DFT results

| formula | symmetry | system | method | remark | result |
|---|---|---|---|---|---|
| 3C-SiC | F-43m | interstitial B | HSE06 + a hydrogenic model with r2SCAN's band mass | a lower state may be missing; this method missed its lab check | donor level (+1/0) above E_v 2.19 eV; donor level (+1/0) below E_c 0.04 eV |
| Si on an outer site of N in free-standing monolayer WSi2N4 | - | - | r2SCAN+rVV10+SOC | a shallow level, mostly set by the cell's size; depends on the cell's size; such values missed their lab check | acceptor level (0/-1) above E_v 0.38 eV; acceptor level (0/-1) below E_c 1.85 eV; (0/-1) charge transition level relative to the vacuum level -4.84 eV |
| In on Mo's site in free-standing monolayer 2H-MoS2 | - | - | dielectric-dependent range-separated hybrid r2SCAN | such values missed their lab check | double acceptor level (-1/-2) above E_v 2.58 eV; double acceptor level (-1/-2) below E_c 0.17 eV; (-1/-2) charge transition level relative to the vacuum level -4.08 eV |
| Hf_Mo–V_Te complex in free-standing monolayer 2H-MoTe₂ | - | - | r2SCAN+rVV10 | such values missed their lab check | double acceptor level (-1/-2) above E_v 1.14 eV; double acceptor level (-1/-2) below E_c 0.04 eV; (-1/-2) charge transition level relative to the vacuum level -3.94 eV |